{"compound": "UGeTe₄", "space_group": "Cmc2₁, orthorhombic", "method": "r2SCAN with the gap of HSE06, with independent particles", "extinction coefficient k of the film at 365 nm": 1.43, "refractive index n of the film at 365 nm": 3.48}
{"compound": "ZrSnTe", "space_group": "P4/nmm, tetragonal", "method": "r2SCAN+rVV10, with independent particles", "extinction coefficient k of the film at 365 nm": 2.78, "refractive index n of the film at 365 nm": 3.56}
{"compound": "AgNbS₂", "space_group": "P6₃/mmc, hexagonal", "method": "r2SCAN+rVV10, with independent particles", "extinction coefficient k of the film at 365 nm": 1.50, "refractive index n of the film at 365 nm": 3.44}
{"compound": "Mn2ZnC", "space_group": "P63/mmc", "method": "r2SCAN, with independent particles", "extinction coefficient k of the film at 365 nm": 2.14, "refractive index n of the film at 365 nm": 2.51}